Computed values

At the r2SCAN+rVV10 level, a Cu self-adatom on Cu(111) with 25 at.% Ir in the outermost layer (remark: this method missed its lab check on metal adatoms; the added element's arrangement is assumed) shows an adatom binding energy relative to the free atom (negative = bound) of -3.333 eV.